First-principles data

Within r2SCAN+U, Sr3Co2IrO9 [P-3m1] is found to have an atomic volume of 11.8 Å3/atom. Rh₃SeI₇ [P3m1] was studied in r2SCAN+rVV10, where its atomic volume equals 29.6 Å3/atom.